First-principles data

Q: What does r²SCAN give for Ir7 Ru5 [#8]?
A: The volume per atom is 14 Å3/atom.

Q: What does r2SCAN+rVV10 give for K3GeSe3 [C2/m]?
A: The volume per atom is 31 Å3/atom.